First-principles data

Formula, Case, Theory, Remark, net Ru GPC at 100 °C [atoms/nm²]
"thermal ALD of Ru on Ru(0001) from Ru(CH3)Cp(CO)2, then O2, then NH3", "doses: 10 Pa for 2 s then 100 Pa for 10 s then 100 Pa for 10 s, with 5 s purges", a mean-field microkinetic model on rev-vdW-DF2 (worse than guessing on published processes), "this model missed its lab check; the model has no sink for the precursor's carbon, so any that stays limits growth; no growth of Ru, with solid C favoured; that may be false, as this functional puts deposition too far uphill", 0.00